[r2SCAN with semicore states] melt-quenched amorphous InGaZnO4 (quench rate 270 K/ps), In atom (bonded to 6 O at 2.13 to 2.36 Å), melt-quench model no. 7, without defects (remark: such values missed their lab check, which had only other elements; a learned potential made the glass): nuclear quadrupole interaction constant C_Q(¹¹⁵In) = -211 MHz